Calculated properties

compound & system & method & remark & O vacancy filling energy relative to ½N$_{2}$ (q = 0 empty, q = -1 filled, E$_{F}$ at the CBM, negative if exothermic) [eV] & O vacancy filling energy relative to ½N$_{2}$ (q = +2 empty, q = -1 filled, E$_{F}$ at the CBM, negative if exothermic) [eV] \\
\hline
N occupying the oxygen site in a-InGaZnO$_{4}$ cooled from the melt at 3 K/ps & in place of an O atom that had three Ga nearest neighbors at 1.89, 1.89 and 1.92 Å & HSE06 (relaxed in HSE06) & a learned potential made the glass; not checked against measurements, and a related check on crystals missed; one site in one model & -0.18 & 1.32 \\